Calculated properties

Calculations on an H atom (neighbours In at 1.80 Å (which has 3 O), In at 2.05 Å (4 O); nearest O at 2.25 and 2.74 Å) at an O vacancy holding one H (charge -1; as H on metal; the missing O was bonded to 4 In; nearest metals In at 1.5 Å, In at 2.1 Å, In at 2.2 Å, In at 2.5 Å and Zn at 3.7 Å) in amorphous In-Ga-Zn oxide (In:Ga:Zn = 5:1:6) with LAK on r2SCAN geometries (remark: such values missed their lab check, which had only other elements; a learned potential made the glass; it may ionize in a larger cell; metals trap two of the electrons, and in HSE06 such forms are almost never as stable as charge +1) yield a quadrupole coupling C_Q of ²H of 0.059 MHz and a field-gradient asymmetry η of 0.13.
Calculations on a Hf atom (bonded to 4 N, and to 2 O of the surface) of intact adsorbed Hf(NEtMe)4 on half-monolayer (2×1) phase of O in triply coordinated sites on Mo(110) (adsorbed at an areal density of 0.55/nm²) with r2SCAN ΔSCF on r2SCAN+rVV10 geometries (remark: its lab check passed, but had no case like this; its calibration, in a metal, may not carry over; at best metastable, as a reacted form is lower; less sure for a transition metal in a compound) yield a core-level Hf 4f7/2 binding energy (from the Fermi level, calibrated to one measured line) of 15.66 eV.